DFT results

* FeB-type titanium monosilicide (010) surface, slab thickness = 7.3 Å: GGA-PBEsol average nearest-neighbor distance ⟨d_NN⟩ 2.435 Å, slab thickness between the outermost nuclei 5.630 Å, min. internuclear distance 2.349 Å
* C54 titanium disilicide (010) surface, slab thickness = 8.1 Å: DFT-LDA average nearest-neighbor distance ⟨d_NN⟩ 2.479 Å, slab thickness between the outermost nuclei 7.040 Å, min. internuclear distance 2.469 Å